Relaxed structures from a DFT study of CH3OH adsorbed on Rh(211) precovered with 1.7 (MeCp) per nm²

They can include metastable forms and reference structures, such as a clean host or a free molecule. Learned potentials proposed many of the starting structures, and made any amorphous part.

A slab (C19H25ORh120), relaxed in rev-vdW-DF2 with the first 60 atoms held:
165
Lattice="13.4753 0 0 -2.6951 13.2031 0 0 0 25" pbc="T T F"
Rh 6.738 0 6
Rh -0.27 1.32 6
Rh 6.199 2.641 6
Rh -0.808 3.961 6
Rh 5.66 5.281 6
Rh -1.347 6.601 6
Rh 5.121 7.922 6
Rh -1.887 9.242 6
Rh 4.582 10.562 6
Rh -2.426 11.883 6
Rh 2.156 0.44 6.778
Rh 8.624 1.76 6.778
Rh 1.617 3.081 6.778
Rh 8.085 4.401 6.778
Rh 1.078 5.721 6.778
Rh 7.546 7.042 6.778
Rh 0.539 8.362 6.778
Rh 7.007 9.682 6.778
Rh 0 11.002 6.778
Rh 6.468 12.323 6.778
Rh 11.05 0.88 7.556
Rh 4.043 2.2 7.556
Rh 10.511 3.521 7.556
Rh 3.504 4.841 7.556
Rh 9.972 6.161 7.556
Rh 2.965 7.482 7.556
Rh 9.433 8.802 7.556
Rh 2.426 10.122 7.556
Rh 8.894 11.443 7.556
Rh 1.887 12.763 7.556
Rh 0 0 8.334
Rh 6.468 1.32 8.334
Rh -0.539 2.641 8.334
Rh 5.929 3.961 8.334
Rh -1.078 5.281 8.334
Rh 5.39 6.601 8.334
Rh -1.617 7.922 8.334
Rh 4.851 9.242 8.334
Rh -2.156 10.562 8.334
Rh 4.312 11.883 8.334
Rh 8.894 0.44 9.112
Rh 1.887 1.76 9.112
Rh 8.355 3.081 9.112
Rh 1.347 4.401 9.112
Rh 7.816 5.721 9.112
Rh 0.808 7.042 9.112
Rh 7.277 8.362 9.112
Rh 0.27 9.682 9.112
Rh 6.738 11.002 9.112
Rh -0.269 12.323 9.112
Rh 4.312 0.88 9.89
Rh 10.78 2.2 9.89
Rh 3.773 3.521 9.89
Rh 10.241 4.841 9.89
Rh 3.234 6.161 9.89
Rh 9.702 7.482 9.89
Rh 2.695 8.802 9.89
Rh 9.163 10.122 9.89
Rh 2.156 11.443 9.89
Rh 8.624 12.763 9.89
Rh 11.571 9.23 10.645
Rh 13.195 1.321 10.661
Rh 6.188 2.634 10.663
Rh 12.653 3.957 10.67
Rh 5.64 5.277 10.66
Rh 12.116 6.595 10.652
Rh 5.102 7.918 10.659
Rh 4.561 10.563 10.664
Rh 11.031 11.891 10.653
Rh 4.027 13.201 10.662
Rh 2.139 0.46 11.426
Rh 8.608 1.743 11.417
Rh 1.605 3.071 11.427
Rh 8.062 4.385 11.396
Rh 1.055 5.717 11.426
Rh 7.526 7.038 11.385
Rh 0.517 8.341 11.415
Rh 6.985 9.69 11.389
Rh -0.033 10.998 11.404
Rh 6.44 12.329 11.423
Rh 11.046 0.88 12.19
Rh 4.043 2.202 12.186
Rh 10.519 3.501 12.197
Rh 3.503 4.847 12.21
Rh 9.971 6.152 12.174
Rh 2.965 7.476 12.187
Rh 9.426 8.819 12.184
Rh 2.432 10.111 12.193
Rh 8.891 11.467 12.207
Rh 1.885 12.778 12.193
Rh 13.469 0.005 13.026
Rh 6.466 1.33 13.04
Rh 12.935 2.628 13.025
Rh 5.925 3.971 13.03
Rh 12.388 5.282 13.04
Rh 5.393 6.609 13.036
Rh 11.846 7.917 13.033
Rh 4.856 9.233 13.032
Rh 11.303 10.561 12.979
Rh 4.307 11.886 13.044
Rh 8.328 3.111 13.68
Rh 1.321 4.39 13.67
Rh 7.79 5.729 13.691
Rh 7.273 8.361 13.69
Rh 0.232 9.697 13.678
Rh 6.73 10.963 13.679
Rh -0.298 12.283 13.678
Rh 8.834 0.434 13.836
Rh 0.738 7.048 13.829
Rh 1.831 1.733 13.909
Rh 3.775 3.501 14.434
Rh 10.174 4.866 14.408
Rh 9.637 7.452 14.408
Rh 2.098 11.425 14.398
Rh 4.266 0.828 14.48
Rh 10.715 2.215 14.467
Rh 3.16 6.154 14.464
Rh 2.624 8.808 14.461
Rh 9.156 10.076 14.46
Rh 8.544 12.743 14.48
H -2.179 10.96 15.492
C 8.998 0.492 15.997
C 1.812 0.988 15.998
C 1.781 2.419 16.04
C 0.878 7.143 15.987
H 0.938 0.348 16.123
H 0.871 3.003 16.192
H 11.678 8.786 16.18
O 10.635 10.612 16.152
H 6.256 10.84 16.246
H 7.961 0.283 16.29
C 3.187 0.558 16.325
C 9.596 1.818 16.273
C 1.919 6.127 16.251
H -0.16 6.952 16.284
C 1.525 8.445 16.279
C 7.363 12.698 16.309
C 3.138 2.914 16.351
C 3.994 1.731 16.54
H 1.662 5.111 16.542
C 11.278 0.211 16.573
C 10.991 1.645 16.567
H 8.998 2.684 16.561
C 3.157 6.788 16.553
C 2.917 8.236 16.579
H 0.96 9.328 16.585
H 0.71 12.782 16.758
H 5.956 2.552 16.912
C 11.254 9.527 16.879
C 7.009 11.352 16.872
H 11.634 2.387 17.042
H 3.292 3.797 16.981
H 4.023 6.333 17.039
H 4.873 9.043 16.956
H 7.888 10.695 16.956
H 3.557 10.233 17.101
H 9.457 12.975 17.058
H 5.808 0.81 17.253
C 5.283 1.774 17.306
C 3.834 9.186 17.289
H 10.466 9.057 17.48
H -1.436 9.925 17.541
H 6.57 11.476 17.881
H 5.088 2.001 18.37
H 3.803 9.007 18.38

A slab (C19H25ORh120), relaxed in rev-vdW-DF2 with the first 60 atoms held:
165
Lattice="13.4753 0 0 -2.6951 13.2031 0 0 0 25" pbc="T T F"
Rh 6.738 0 6
Rh -0.27 1.32 6
Rh 6.199 2.641 6
Rh -0.808 3.961 6
Rh 5.66 5.281 6
Rh -1.347 6.601 6
Rh 5.121 7.922 6
Rh -1.887 9.242 6
Rh 4.582 10.562 6
Rh -2.426 11.883 6
Rh 2.156 0.44 6.778
Rh 8.624 1.76 6.778
Rh 1.617 3.081 6.778
Rh 8.085 4.401 6.778
Rh 1.078 5.721 6.778
Rh 7.546 7.042 6.778
Rh 0.539 8.362 6.778
Rh 7.007 9.682 6.778
Rh 0 11.002 6.778
Rh 6.468 12.323 6.778
Rh 11.05 0.88 7.556
Rh 4.043 2.2 7.556
Rh 10.511 3.521 7.556
Rh 3.504 4.841 7.556
Rh 9.972 6.161 7.556
Rh 2.965 7.482 7.556
Rh 9.433 8.802 7.556
Rh 2.426 10.122 7.556
Rh 8.894 11.443 7.556
Rh 1.887 12.763 7.556
Rh 0 0 8.334
Rh 6.468 1.32 8.334
Rh -0.539 2.641 8.334
Rh 5.929 3.961 8.334
Rh -1.078 5.281 8.334
Rh 5.39 6.601 8.334
Rh -1.617 7.922 8.334
Rh 4.851 9.242 8.334
Rh -2.156 10.562 8.334
Rh 4.312 11.883 8.334
Rh 8.894 0.44 9.112
Rh 1.887 1.76 9.112
Rh 8.355 3.081 9.112
Rh 1.347 4.401 9.112
Rh 7.816 5.721 9.112
Rh 0.808 7.042 9.112
Rh 7.277 8.362 9.112
Rh 0.27 9.682 9.112
Rh 6.738 11.002 9.112
Rh -0.269 12.323 9.112
Rh 4.312 0.88 9.89
Rh 10.78 2.2 9.89
Rh 3.773 3.521 9.89
Rh 10.241 4.841 9.89
Rh 3.234 6.161 9.89
Rh 9.702 7.482 9.89
Rh 2.695 8.802 9.89
Rh 9.163 10.122 9.89
Rh 2.156 11.443 9.89
Rh 8.624 12.763 9.89
Rh 13.189 1.308 10.644
Rh 6.178 2.641 10.664
Rh 12.648 3.969 10.655
Rh 5.644 5.279 10.661
Rh 12.117 6.603 10.661
Rh 5.109 7.915 10.662
Rh 11.576 9.236 10.668
Rh 4.564 10.559 10.659
Rh 11.038 11.875 10.652
Rh 4.024 13.2 10.66
Rh 2.135 0.416 11.418
Rh 8.603 1.769 11.389
Rh 1.584 3.074 11.404
Rh 8.057 4.407 11.422
Rh 1.059 5.741 11.429
Rh 7.529 7.026 11.415
Rh 0.527 8.352 11.427
Rh 6.984 9.667 11.396
Rh -0.023 10.998 11.429
Rh 6.45 12.321 11.385
Rh 11.045 0.899 12.187
Rh 4.048 2.188 12.193
Rh 10.508 3.548 12.208
Rh 3.502 4.854 12.191
Rh 9.968 6.163 12.19
Rh 2.964 7.481 12.185
Rh 9.441 8.783 12.198
Rh 2.426 10.128 12.206
Rh 8.895 11.434 12.174
Rh 1.886 12.759 12.187
Rh 6.472 1.31 13.034
Rh 12.923 2.634 12.976
Rh 5.922 3.964 13.042
Rh 12.388 5.284 13.032
Rh 5.384 6.613 13.038
Rh 11.858 7.908 13.027
Rh 4.847 9.255 13.029
Rh 11.312 10.56 13.033
Rh 4.32 11.893 13.031
Rh 10.773 13.194 13.031
Rh 8.895 0.445 13.69
Rh 1.851 1.767 13.678
Rh 8.341 3.043 13.678
Rh 1.32 4.359 13.677
Rh 7.247 8.394 13.679
Rh 0.249 9.671 13.674
Rh 6.714 11.013 13.691
Rh 7.747 5.719 13.826
Rh 0.753 7.013 13.914
Rh -0.334 12.309 13.853
Rh 3.712 3.5 14.398
Rh 2.707 8.778 14.432
Rh 9.096 10.147 14.408
Rh 8.564 12.737 14.41
Rh 4.233 0.889 14.466
Rh 10.776 2.151 14.461
Rh 10.143 4.827 14.481
Rh 3.184 6.105 14.482
Rh 9.629 7.497 14.469
Rh 2.102 11.435 14.457
H 12.73 3.436 15.429
C 7.881 5.781 15.984
C 0.727 6.295 16.003
C -0.181 12.325 16.031
H 0.209 1.501 16.084
O 12.187 2.962 16.118
H -0.167 5.686 16.145
C 0.738 7.725 16.051
H 7.813 2.929 16.247
H -0.154 8.335 16.205
H -2.344 12.575 16.234
C 3.114 0.466 16.272
C 8.937 4.783 16.302
H 6.842 5.574 16.269
C 2.091 5.824 16.323
C 8.478 7.107 16.262
C 0.943 11.38 16.262
C 2.109 8.18 16.357
H -1.778 10.911 16.381
C 2.931 6.972 16.543
H 7.879 7.975 16.542
C 2.147 12.106 16.547
C 4.516 0.328 16.556
H 2.509 1.321 16.578
C 10.155 5.5 16.577
C 9.87 6.933 16.572
H 0.738 10.363 16.592
C -1.524 11.956 16.623
H 2.285 4.835 16.745
C 13.055 2.041 16.809
H 9.452 2.773 16.938
C 8.578 3.436 16.863
H 4.916 7.733 16.914
H 5.147 1.083 17.025
H 2.293 9.057 16.988
H 3.05 11.698 17.004
H 11.025 5.059 17.067
H 10.509 7.673 17.056
H 12.415 1.329 17.345
H 4.713 5.998 17.265
C 4.219 6.979 17.311
H 0.211 2.591 17.527
H -1.495 12.06 17.726
H 8.153 3.563 17.877
H 4.03 7.218 18.373

A slab (C19H25ORh120), relaxed in rev-vdW-DF2 with the first 60 atoms held:
165
Lattice="13.4753 0 0 -2.6951 13.2031 0 0 0 25" pbc="T T F"
Rh 6.738 0 6
Rh -0.27 1.32 6
Rh 6.199 2.641 6
Rh -0.808 3.961 6
Rh 5.66 5.281 6
Rh -1.347 6.601 6
Rh 5.121 7.922 6
Rh -1.887 9.242 6
Rh 4.582 10.562 6
Rh -2.426 11.883 6
Rh 2.156 0.44 6.778
Rh 8.624 1.76 6.778
Rh 1.617 3.081 6.778
Rh 8.085 4.401 6.778
Rh 1.078 5.721 6.778
Rh 7.546 7.042 6.778
Rh 0.539 8.362 6.778
Rh 7.007 9.682 6.778
Rh 0 11.002 6.778
Rh 6.468 12.323 6.778
Rh 11.05 0.88 7.556
Rh 4.043 2.2 7.556
Rh 10.511 3.521 7.556
Rh 3.504 4.841 7.556
Rh 9.972 6.161 7.556
Rh 2.965 7.482 7.556
Rh 9.433 8.802 7.556
Rh 2.426 10.122 7.556
Rh 8.894 11.443 7.556
Rh 1.887 12.763 7.556
Rh 0 0 8.334
Rh 6.468 1.32 8.334
Rh -0.539 2.641 8.334
Rh 5.929 3.961 8.334
Rh -1.078 5.281 8.334
Rh 5.39 6.601 8.334
Rh -1.617 7.922 8.334
Rh 4.851 9.242 8.334
Rh -2.156 10.562 8.334
Rh 4.312 11.883 8.334
Rh 8.894 0.44 9.112
Rh 1.887 1.76 9.112
Rh 8.355 3.081 9.112
Rh 1.347 4.401 9.112
Rh 7.816 5.721 9.112
Rh 0.808 7.042 9.112
Rh 7.277 8.362 9.112
Rh 0.27 9.682 9.112
Rh 6.738 11.002 9.112
Rh -0.269 12.323 9.112
Rh 4.312 0.88 9.89
Rh 10.78 2.2 9.89
Rh 3.773 3.521 9.89
Rh 10.241 4.841 9.89
Rh 3.234 6.161 9.89
Rh 9.702 7.482 9.89
Rh 2.695 8.802 9.89
Rh 9.163 10.122 9.89
Rh 2.156 11.443 9.89
Rh 8.624 12.763 9.89
Rh 11.033 11.869 10.646
Rh 6.718 0.001 10.663
Rh 13.186 1.328 10.653
Rh 6.183 2.639 10.661
Rh 12.656 3.962 10.661
Rh 5.648 5.274 10.663
Rh 12.114 6.597 10.67
Rh 5.101 7.917 10.66
Rh 11.577 9.235 10.653
Rh 4.563 10.559 10.658
Rh 2.122 0.435 11.403
Rh 8.596 1.766 11.422
Rh 1.599 3.1 11.424
Rh 8.069 4.384 11.417
Rh 1.066 5.712 11.428
Rh 7.522 7.025 11.397
Rh 0.516 8.358 11.428
Rh 6.987 9.678 11.386
Rh -0.022 10.98 11.416
Rh 6.447 12.33 11.388
Rh 11.047 0.903 12.206
Rh 4.04 2.216 12.19
Rh 10.507 3.52 12.19
Rh 3.503 4.843 12.187
Rh 9.98 6.141 12.2
Rh 2.963 7.491 12.213
Rh 9.432 8.792 12.175
Rh 2.425 10.12 12.185
Rh 8.888 11.458 12.185
Rh 1.89 12.755 12.188
Rh 6.462 1.324 13.041
Rh 12.926 2.644 13.024
Rh 5.924 3.971 13.04
Rh 12.394 5.268 13.025
Rh 5.383 6.613 13.034
Rh 11.85 7.922 13.042
Rh 4.856 9.251 13.031
Rh 11.311 10.555 13.035
Rh 4.317 11.874 13.032
Rh 10.764 13.2 12.98
Rh 8.885 0.399 13.676
Rh 1.857 1.719 13.675
Rh 7.787 5.751 13.681
Rh 0.785 7.033 13.676
Rh 7.251 8.368 13.692
Rh 6.733 11 13.689
Rh -0.308 12.337 13.676
Rh 8.292 3.076 13.831
Rh 0.207 9.677 13.845
Rh 1.287 4.373 13.904
Rh 4.253 0.866 14.395
Rh 3.23 6.138 14.439
Rh 9.634 7.504 14.41
Rh 9.098 10.091 14.408
Rh 10.692 2.175 14.482
Rh 3.72 3.469 14.481
Rh 10.174 4.851 14.471
Rh 2.633 8.806 14.465
Rh 2.089 11.464 14.45
Rh 8.617 12.717 14.46
H -0.01 0.353 15.499
C 8.439 3.129 15.991
C 1.245 3.608 15.982
C 1.232 5.039 16.034
C 0.399 9.749 16.009
H 0.363 2.977 16.101
O 12.791 0.024 16.155
H 8.344 0.276 16.24
H 0.332 5.638 16.189
H 11.086 11.371 16.209
C 9.486 2.119 16.303
H 7.399 2.932 16.279
C 2.614 3.16 16.311
C 9.051 4.448 16.273
C 2.594 5.515 16.349
C 1.504 8.804 16.294
H -0.625 9.506 16.318
C 0.965 11.093 16.264
C 3.435 4.32 16.538
C 2.366 10.966 16.544
H 0.349 11.95 16.538
C 10.713 2.82 16.576
C 10.443 4.258 16.571
H 8.462 5.319 16.564
H 1.306 7.79 16.639
C 2.714 9.54 16.568
H 2.82 2.172 16.732
H 9.981 0.102 16.931
C 9.113 0.774 16.859
H 5.406 5.109 16.93
H 4.837 9.627 16.886
C 10.683 12.135 16.897
H 11.094 4.991 17.049
H 2.747 6.382 17
H 4.164 7.997 17.05
H 2.994 11.727 17.011
H 11.579 2.37 17.066
C 3.964 9.059 17.245
H 5.224 3.372 17.278
C 4.716 4.345 17.32
H 9.881 11.696 17.504
H -1.996 12.518 17.555
H 8.689 0.902 17.874
H 3.891 9.207 18.338
H 4.513 4.581 18.381
